tetragonal In2ZnTe4 (I-4) by DFT-PBEsol -> softest optical mode frequency at q = 0 (negative if unstable) 48.94 cm⁻¹
L12 NiPt3 (Pm-3m) by DFT-PBE (remark: not the ground state) -> softest optical mode frequency at q = 0 (negative if unstable) 115.2 cm⁻¹
MoCrS4 (P-6m2), +2.4% biaxial strain in the (0001) plane, other dimensions held by r2SCAN+rVV10 -> softest optical mode frequency at q = 0 (negative if unstable) 29.60 cm⁻¹
rhombohedral Sn3ZrS8 (R-3m) by PET-OMat-S (machine-learned potential) -> softest optical mode frequency at q = 0 (negative if unstable) 20.75 cm⁻¹
Mg2SSe (P-4m2), +1% uniaxial strain along [110], other dimensions held by DFT-PBEsol -> softest optical mode frequency at q = 0 (negative if unstable) 98.13 cm⁻¹, mean electronic dielectric constant ε_∞ 4.436, n_avg (long-wavelength limit, mean over directions) 2.106
orthorhombic ordered In0.5Ga0.5Te (I222) by PET-MAD-S 1.6 (machine-learned potential) -> softest optical mode frequency at q = 0 (negative if unstable) -47.67 cm⁻¹
NiAs-type PtSn (P63/mmc) by DFT-r2SCAN -> softest optical mode frequency at q = 0 (negative if unstable) 74.21 cm⁻¹
tetragonal IrRu (P4/mmm), strained +1.5% in shear between [001] and [110] by revPBE -> softest optical mode frequency at q = 0 (negative if unstable) 131.5 cm⁻¹
spinel VMg2O4 by MACE-MPA-0 (machine-learned potential) -> softest optical mode frequency at q = 0 (negative if unstable) 185.4 cm⁻¹
TaMo3As4 (P-6m2) by PET-MAD-S 1.6 (machine-learned potential) -> softest optical mode frequency at q = 0 (negative if unstable) 94.86 cm⁻¹
orthorhombic NbBiCa2O6 (Amm2) by DFT-PBE -> softest optical mode frequency at q = 0 (negative if unstable) 64.02 cm⁻¹
trigonal Zn2BeS2Se (P3m1) by DFT-PBE -> softest optical mode frequency at q = 0 (negative if unstable) 57.20 cm⁻¹
HfZrN2 (C2/m) by PET-OMAD-S (machine-learned potential) -> softest optical mode frequency at q = 0 (negative if unstable) 94.51 cm⁻¹
HfZrO4 (P-4m2), at 4 GPa by DFT-PBE -> softest optical mode frequency at q = 0 (negative if unstable) 85.46 cm⁻¹
trigonal Al3Cu2 (P-3m1), under biaxial strain of -1.6% in the (0001) plane by DFT-r2SCAN -> softest optical mode frequency at q = 0 (negative if unstable) 143.5 cm⁻¹
Sr2PbSnO6 (I4/m) by SevenNet-0 (machine-learned potential) -> softest optical mode frequency at q = 0 (negative if unstable) -108.7 cm⁻¹